DFT results

When Sn substituting for Al in PdAl (space group P213) (1 in 16) is calculated with OFR2, the density of states N(E) averaged over approximately E$_{F}$ ± 0.4 eV is 0.225 states/eV per atom.